monoclinic W<sub>2</sub>MoAl<sub>4</sub>Ge<sub>2</sub> [No. 5] was studied in r²SCAN, where its real part ε<sub>1</sub> of the complex permittivity for 633 nm light equals 11 and its ε″(633 nm) equals 17.
Within r²SCAN, tetragonal BaRh<sub>2</sub>P<sub>2</sub> [No. 139] is found to have a real part ε<sub>1</sub> of the complex permittivity for 633 nm light of 2.6 and an ε″(633 nm) of 9.2.
orthorhombic ScPTe [No. 59] was studied in r2SCAN+rVV10, where its real part ε<sub>1</sub> of the complex permittivity for 633 nm light equals 4.3 and its ε″(633 nm) equals 5.5.
Within r²SCAN, rhombohedral Y<sub>8</sub>P<sub>3</sub>NTe<sub>4</sub> [No. 166] is found to have a real part ε<sub>1</sub> of the complex permittivity for 633 nm light of 7.3 and an ε″(633 nm) of 6.2.
Within r²SCAN, tetragonal SrPd<sub>2</sub>SiAs [No. 107] is found to have a real part ε<sub>1</sub> of the complex permittivity for 633 nm light of -1.9 and an ε″(633 nm) of 12.
Within r²SCAN, MnPt3 [I4/mmm] is found to have a real part ε<sub>1</sub> of the complex permittivity for 633 nm light of -4.1 and an ε″(633 nm) of 30.
Within r²SCAN, rhombohedral Ag<sub>4</sub>Zn [No. 166] is found to have a real part ε<sub>1</sub> of the complex permittivity for 633 nm light of -20 and an ε″(633 nm) of 5.8.
Within r²SCAN, monoclinic CuZn<sub>2</sub> [No. 12] is found to have a real part ε<sub>1</sub> of the complex permittivity for 633 nm light of -7.2 and an ε″(633 nm) of 7.0.
tetragonal Hf<sub>2</sub>MnZn [No. 123] was studied in r²SCAN, where its real part ε<sub>1</sub> of the complex permittivity for 633 nm light equals 0.30 and its ε″(633 nm) equals 20.
cubic DyTl<sub>3</sub> [No. 221] was studied in r²SCAN, where its real part ε<sub>1</sub> of the complex permittivity for 633 nm light equals -20 and its ε″(633 nm) equals 19.
orthorhombic Ca<sub>2</sub>Co<sub>2</sub>Rh<sub>3</sub>B<sub>4</sub> [No. 69] was studied in r²SCAN, where its real part ε<sub>1</sub> of the complex permittivity for 633 nm light equals -0.12 and its ε″(633 nm) equals 18.
Within r²SCAN, tetragonal Ta<sub>2</sub>VRu [No. 123] is found to have a real part ε<sub>1</sub> of the complex permittivity for 633 nm light of 4.0 and an ε″(633 nm) of 34.